Q: What does r2SCAN+SOC give for the V-Cr-Pt compound V4Cr3Pt in P4/mmm, tetragonal?
A: The magnetic anisotropy constant is -0.62 MJ/m³ and the magnetic anisotropy energy is -0.058 meV per magnetic atom.

Task: estimate the DFT-r2SCAN result for rhombohedral AgTaO3 in R3c, rhombohedral (T/K = 300).
Answer: lattice thermal conductivity within one 100 nm grain (a) 3.9 W/(m K), lattice thermal conductivity within one 100 nm grain (b) 3.9 W/(m K) and lattice thermal conductivity within one 100 nm grain (c) 4.0 W/(m K)

Q: What does r2SCAN+SOC give for NbCoNiIn in F-43m?
A: The magnetic anisotropy constant is -0.077 MJ/m³ and the magnetic anisotropy energy is -0.028 meV per magnetic atom.

Q: What does r2SCAN+U give for Ba2CoSbO6 in C2/m, monoclinic?
A: The electrons per atom (filled shells, Sb 5p) is 1.1, the band centre from the valence band top (filled shells, Sb 5p) is -4.52 eV, the electrons per atom (filled shells, O 2p) is 5.2 and the band centre from the valence band top (filled shells, O 2p) is -2.23 eV.

Q: What does DFT-r2SCAN give for a-Au11Cu50Si10Zr29 (remark: a learned potential made the glass; the density missed its lab check)?
A: The Young's modulus is 91.804 GPa, the mean coordination by solid-angle shells is 11.823 and the mean bond length by solid-angle shells is 2.788 Å.

Task: estimate the HSE06+SOC result for mobile holes (h⁺) in strontium yttrium gallium oxide Sr6Y2Ga4O15 in C2, monoclinic (remark: The holes are so heavy that they may hop rather than move in bands, which the calculation assumes).
Answer: highest power factor over relaxation time (600 K) 8.5 ×10¹⁰ W/(m K² s) and highest power factor over relaxation time (900 K) 9.0 ×10¹⁰ W/(m K² s)

Q: What does DFT-r2SCAN give for the calcium iridium oxide CaIrO3 in R-3c, rhombohedral?
A: The Curie temperature is 261 K.

Q: What does r2SCAN+SOC give for the titanium chromium boride Ti2CrB6 in P6/mmm, hexagonal?
A: The orbital moments (spins along c, Cr) is -0.007 μB and the orbital moments (spins along a, Cr) is -0.016 μB.

Task: estimate the r2SCAN+rVV10 result for Pnnm PtGe2(010) on P-43m Cu3NbSe4(100) (remark: this method failed a lab check: work of separation).
Answer: work of separation 0.64 J/m²

Q: What does DFT-HSE06 give for the francium cobalt chloride Fr3Co2Cl8 in R-3m, rhombohedral?
A: The sizes of the largest moments within atomic spheres (Co) is 3.00 μB and the sizes of the largest moments within atomic spheres (Cl) is 0.18 μB.

Task: estimate the r2SCAN+SOC result for the chromium cobalt nitride Cr3Co2N in P4132, cubic.
Answer: magnetic anisotropy constant 0.23 MJ/m³, magnetic anisotropy energy 0.019 meV per magnetic atom, magnetic anisotropy field 0.63 T, magnetic hardness parameter 0.59 and bound on the energy product 170 kJ/m³

Q: What does r2SCAN with HSE06 band edges give for Nb incorporated on the W sublattice (NbW) in indium tungsten oxide In6WO12 in R-3, rhombohedral (in the growth environment that most promotes this defect)?
A: The formation energy with Fermi level at valence band top (charge -1) is 3.20 eV.

Task: estimate the DFT-r2SCAN result for the a-Al0.5Ca0.5O0.91N0.23/Si3Ge interface (remark: a learned potential made the glass; this method failed its lab check).
Answer: insulator density 2.921 g/cm³ and insulator's optical permittivity 3.241

Q: What does r2SCAN+rVV10 with HSE06 band edges give for Gd incorporated on the Cd sublattice (GdCd) in cadmium selenide CdSe in P63mc, hexagonal (2a position (0, 0, 0), optimal growth conditions for forming this defect) (remark: further charges may be stable)?
A: The formation energy with Fermi level in mid gap is 0.44 eV.

Task: estimate the r2SCAN+rVV10 result for Fm-3m TbTe(100) on Pn-3m Ag2O(100).
Answer: interface dipole -1.77 eV

Task: estimate the r2SCAN+rVV10 result for the 197Au Mössbauer spectrum of SrLaAuSe3 in Cmcm.
Answer: quadrupole splitting (Au) 1.19 mm/s, field gradient Vzz (Au) 9.75 ×10²¹ V/m² and field gradient's asymmetry (Au) 0.97

Q: What does r2SCAN+rVV10 give for trigonal GeO2(10-11) with a cubic NiAl(110) overlayer (remark: this method failed a lab check: work of separation)?
A: The work of separation is 1.61 J/m².

Q: What does r2SCAN+SOC give for the molybdenum iron germanide Mo2Fe3Ge in R-3m, rhombohedral?
A: The orbital moments (spins along c, Fe) is 0.055 μB, the orbital moments (spins along a, Fe) is 0.067 μB and the orbital moments (spins along a, Ge) is -0.001 μB.

Q: What does r2SCAN with HSE06 band edges give for Ni incorporated on the Ta sublattice (NiTa) in barium cadmium tantalum oxide Ba3CdTa2O9 in P-3m1, trigonal?
A: The transition level above valence band (+2/+1) is 0.14 eV.

Task: estimate the DFT-r2SCAN result for the Y-Ru-Ir compound Y2Ru3Ir in P63/mmc, hexagonal.
Answer: field gradient Vzz (Ru) -0.83 ×10²¹ V/m², field gradient's asymmetry (Ru) 0.98, quadrupole coupling size (Ru) 9.25 MHz and highest NQR line (Ru) 2.45 MHz

Q: What does DFT-r2SCAN give for the yttrium iridium germanide Y3Ir2Ge3 in Cmcm, orthorhombic?
A: The field gradient Vzz (Ir) is 25.9 ×10²¹ V/m², the field gradient's asymmetry (Ir) is 0.09, the quadrupole coupling size (Ir) is 510 MHz and the highest NQR line (Ir) is 256 MHz.

Task: estimate the DFT-r2SCAN result for NbP4O12 in C2/c, monoclinic (T/K = 300).
Answer: lattice thermal conductivity (a) 3.3 W/(m K), lattice thermal conductivity (b) 1.8 W/(m K) and lattice thermal conductivity (c) 1.8 W/(m K)

Task: estimate the r2SCAN+rVV10 result for RbOsH2Cl8 in P-1, triclinic.
Answer: quadrupole coupling size (Os) 130 MHz and highest NQR line (Os) 74.3 MHz

Q: What does r2SCAN with HSE06 band edges give for Co incorporated on the Cd sublattice (CoCd) in Cd5OS4 in I-4m2, tetragonal (at (0, 0, 0.22), Wyckoff 4e, for the growth condition that minimizes the defect's E_f) (remark: further charges may be stable)?
A: The formation energy with Fermi level at valence band top (charge +2) is -0.44 eV, the formation energy with Fermi level at valence band top (charge +1) is -0.43 eV and the formation energy with Fermi level at valence band top (charge 0) is 0.58 eV.

Task: estimate the DFT-r2SCAN result for Ga5P3Se2S in Pmm2.
Answer: rms displacement at 298 K (Se, a) 0.091 Å, rms displacement at 298 K (Se, b) 0.092 Å, rms displacement at 298 K (Se, c) 0.098 Å, rms displacement at 298 K (S, a) 0.142 Å, rms displacement at 298 K (S, b) 0.090 Å and rms displacement at 298 K (S, c) 0.092 Å

Task: estimate the DFT-HSE06 result for the H interstitial (H_i) in ordered CuInTe0.5S1.5 in C2, monoclinic (remark: further charges may be stable).
Answer: transition level above valence band (+1/-1) 0.95 eV and transition level below conduction band (+1/-1) 0.09 eV

Task: estimate the DFT-HSE06 result for BaFeAsF in P4/nmm, tetragonal.
Answer: theoretical band gap 1.58 eV

Task: estimate the r2SCAN+SOC result for the rubidium europium antimonide RbEuSb in P4/nmm, tetragonal.
Answer: orbital moments (spins along c, Sb) 0.004 μB, orbital moments (spins along [110], Eu) -0.057 μB and orbital moments (spins along [110], Sb) 0.005 μB

Task: estimate the HSE06+SOC result for mobile holes (h⁺) in AsTeSe3 in P21/m, monoclinic.
Answer: Seebeck coefficient at 300 K (doping 1e+18 per cm³) 3 μV/K, Seebeck coefficient at 300 K (doping 1e+19 per cm³) 3 μV/K and Seebeck coefficient at 300 K (doping 1e+20 per cm³) 2 μV/K

Task: estimate the r2SCAN+rVV10 shifted to the HSE06 gap result for C16H14F6N4O6S2Te2 in P-1.
Answer: direct absorption at 589 nm 2.1 per μm

Task: estimate the DFT-r2SCAN result for HfTiZn3 in Cmcm.
Answer: Curie Weiss temperature 32 K

Task: estimate the DFT-r2SCAN result for Ta5Mo4Pt in P4/mmm.
Answer: field gradient Vzz (Pt) -19.5 ×10²¹ V/m² and field gradient's asymmetry (Pt) 0.00